First-principles data

Formula	Symmetry	System	Theory	Remark	E_f [eV atom⁻¹]	experimental value
GdYPt2Pb2	R3m	-	PET-OMat-S (machine-learned potential)	-	-0.81	-
TaNb2C3	Immm	-	DFT (PBE)	-	-0.63	-
TaV2MoSe6	R3	-	MS2	doubtful: it includes the strain energy of another functional's geometry	-0.66	-
Pb7Se6Te	C2/m	-	DFT (PBEsol)	-	-0.51	-
Sn2Ge3Si7	P3m1	-	AM05	doubtful: it includes the strain energy of another functional's geometry	0.10	-
GdCo2Ge2	I4/mmm	-	DFT (PBE)	-	-0.60	-
strontium gallium phosphide (SrGa2P2)	P63/mmc	-	DFT (PBE)	-	-0.67	-
ordered ZnS0.8Te0.2	I-4m2	-	DFT (PBEsol)	-	-0.69	-
SnCdTeSe	C2	-	PET-OMAD-S (machine-learned potential)	-	-0.35	-
barium cerium ruthenium oxide (Ba2CeRuO6)	Fm-3m	-	SevenNet-0 (machine-learned potential)	-	-2.53	-
trigermanium tetranitride	I-43d	-	DFT (PBE)	-	0.01	Ge3N4 (phase not stated): formation enthalpy -65.3 kJ/mol, or -0.0967 eV/atom (298 K)
FePtPdNi	P2/m	-	r2SCAN+rVV10	doubtful: it includes the strain energy of another functional's geometry	-0.16	-
Li-Au-Bi compound Li2AuBi	F-43m	-	PET-MAD-S 1.6 (machine-learned potential)	-	-0.47	-
hafnium niobium tantalum carbide (Hf2NbTa2C5)	Imm2	-	DFT (PBE)	-	-0.80	-
SbB2N3	P3m1	-	PET-MAD-S 1.6 (machine-learned potential)	doubtful: it includes the strain energy of another functional's geometry	0.01	-
Ce3In	Pm-3m	-	SevenNet-l3i5 (machine-learned potential)	-	-0.21	-
Pt-Fe-Ni compound PtFeNi6	Fm-3m	-	DFT (PBEsol)	-	-0.06	-
ordered Mo0.5W0.5Ge	P21	-	DFT (PBEsol)	-	-0.07	-
ordered InGa0.5Al0.5O3	P-6m2	-	DFT (PBE)	doubtful: it includes the strain energy of another functional's geometry	-1.94	-
ordered Hf0.5Zr0.5O2	P-421m	-	SevenNet-0 (machine-learned potential)	-	-3.45	-
GeGa2Sb2S7	P3m1	-	SevenNet-0 (machine-learned potential)	doubtful: it includes the strain energy of another functional's geometry	-0.29	-
scandium gallium oxide (ScGa3O6)	Cm	-	DFT-LDA	-	-2.61	-
CSi15	Amm2	-	DFT (PBEsol)	-	0.10	-
SnPt2Te6	-	sheet	DFT (PBEsol)	-	-0.24	-
scandium aluminum nitride (Sc6AlN7)	R-3m	-	DFT (PBE)	-	-1.79	-
ordered Sn1.5Si0.5C	Cm	-	r2SCAN meta-GGA	-	0.65	-
Fe-Co-Ni compound FeCo2Ni	P4/mmm	-	vdW-DF-C09	doubtful: it includes the strain energy of another functional's geometry	-0.01	-
ordered Sn0.5Si0.5Se2	P-3m1	-	DFT (PBE)	doubtful	0.29	-
Sn2HfGeAs4	Cm	-	LDA+SOC	doubtful: it includes the strain energy of another functional's geometry	0.05	-
cobalt platinum nickel silicide (Co3PtNiSi5)	P4mm	-	PET-OMat-S (machine-learned potential)	-	-0.33	-
potassium titanium oxide (KTiO3)	P4mm	-	MACE-MPA-0 (machine-learned potential)	-	-2.41	-
MoN	P63/mmc	-	PBE+D3(BJ)	-	-0.50	MoN (phase not stated): formation enthalpy -17 kcal/mol